Simulation summary

Crystal  Symmetry  System  Method  Result
CsTiSnBr6  C2  119Sn Mössbauer spectrum  r²SCAN+rVV10  isomer shift against CaSnO3 or SnO2 (Sn) 4.00 mm/s; quadrupole splitting (Sn) 0.41 mm/s; field gradient Vzz (Sn) -4.44 ×10²¹ V/m²; field gradient's asymmetry (Sn) 0.88
LiTbSe2  R-3m  -  r²SCAN shifted to the HSE06 gap  refractive index at 589 nm (across c) 2.68; refractive index at 589 nm (along c) 2.53
tetragonal LaNiCuSn₂  P4/nmm, tetragonal  -  r2SCAN  formation energy -0.56 eV per atom
monoclinic LiWF₅  C2/c, monoclinic  -  r²SCAN+U shifted to the HSE06 gap  computed onset above band gap 1.69 eV; onset of direct absorption at 10 per μm 4.26 eV; direct absorption at 589 nm 0.00 per μm; efficiency of an ideal solar cell 0.5 μm thick by direct absorption 0.4 %
cubic YNi₄Au₃O₁₂  Im-3, cubic  -  r²SCAN+U  field gradient Vzz (Y) 0.00 ×10²¹ V/m²; field gradient Vzz (Ni) -0.94 ×10²¹ V/m²; field gradient's asymmetry (Ni) 0.00; quadrupole coupling size (Ni) 3.69 MHz; highest NQR line (Ni) 1.84 MHz; field gradient Vzz (O) -13.7 ×10²¹ V/m²
orthorhombic Ba₂LaSnS₅  Cmc2₁, orthorhombic  -  r²SCAN+rVV10  nearest neighbours (Sn–S) 2.43 Å; nearest neighbours (La–S) 2.76 Å; nearest neighbours (Ba–S) 3.20 Å
tetragonal ThIrIn₅  P4/mmm, tetragonal  -  r2SCAN  states at Fermi level with spin-orbit coupling 0.50 per eV per atom
Mn2Fe4Ge2C  Fmmm  -  r2SCAN  mean Bader basin volume (Mn) 10.6 Å³; mean Bader basin volume (Fe) 11.2 Å³; mean Bader basin volume (Ge) 16.8 Å³; mean Bader basin volume (C) 9.2 Å³
orthorhombic BaCa₂Ge₄  Immm, orthorhombic  -  r2SCAN  quadrupole coupling size (Ca) 0.212 MHz; highest NQR line (Ca) 0.041 MHz
tetragonal Nb₃Au₂  I4/mmm, tetragonal  -  r2SCAN  unscreened plasma energy of free electrons 5.85 eV; least unscreened plasma energy over polarisations 4.19 eV; lowest plasmon 13.54 eV; plasmonic quality −ε1/ε2 at 633 nm 0.40; sunlight absorbed by an opaque piece 34 %; daylight through a 10 nm film 19 %
orthorhombic NiZnGa₂  Cmcm, orthorhombic  -  r2SCAN  elastic constant (C44) 45.2 GPa; elastic constant (C55) 75.9 GPa; elastic constant (C66) 69.1 GPa
orthorhombic MgAlF₅  P2₁2₁2₁, orthorhombic  -  HSE06  computed least direct gap 9.74 eV; computed band gap with spin-orbit coupling 9.74 eV
orthorhombic Rb₃TaO₄  Pnma, orthorhombic  -  r2SCAN  mean Bader charge (Rb) 0.85 e; mean Bader charge (Ta) 2.70 e; mean Bader charge (O) -1.31 e
tetragonal MnNiPt₆  P4/mmm, tetragonal  -  r2SCAN  density 18.2 g/cm³
monoclinic AlPS₄  P2₁/c, monoclinic  -  r²SCAN+rVV10  hole mass (at 4° from c) 0.74 m_e; hole mass (along b) 2.1 m_e; hole mass (at 4° from the normal to the bc plane) 24 m_e
hexagonal Sc₄InGeN₂  P-6m2, hexagonal  -  r2SCAN  volume 16.2 Å³ per atom